Computed values

[r²SCAN] (10-10) surface of GaN with one OH bonded to each surface Ga and one H bonded to each surface N, recoil ejection of NH from the surface, outward momentum normal to the surface imparted to the entire NH moiety, attached via 3 N–Ga bonds with its N lying 2.22 Å beneath the topmost atom, 0.99 nm² simulation cell, 0 K: mean length of its N-Ga bonds to the surface (before the kick) = 1.94 Å, N-H bond length within the group (before the kick) = 1.03 Å, total Bader charge of the group (before the kick) = -1.05 e, Bader charge of the kicked N (before the kick) = -1.53 e, mean Bader charge of the Ga bonded to it (before the kick) = 1.65 e